monoclinic CrMnSi2 [#4], +1% strain applied along the [010] axis / PBE / average volume per atom 12.0 Å3/atom
orthorhombic YAl3N4 [#65], -1.5% isotropic strain within the (001) plane / PBE / average volume per atom 9.9 Å3/atom
Sc2Y2AlN5 [R3m], +0.75% biaxial strain in the (0001) plane / PBEsol / average volume per atom 12.0 Å3/atom
Pb3Se2Te [Immm] / PET-OMat-S (machine-learned potential) / average volume per atom 31.8 Å3/atom